r2SCAN run on Mg6Cu7Al3Si2 in C2/m finished: heat of formation = -0.20 eV per atom
PBEsol run on TbS2 in P21/c finished: heat of formation = -1.84 eV per atom